Computed values

## post-perovskite RuCaO$_3$
r2SCAN meta-GGA results
abs(C$_Q$) for Ru: 144 MHz
highest nuclear quadrupole resonance frequency of ruthenium: 43.1 MHz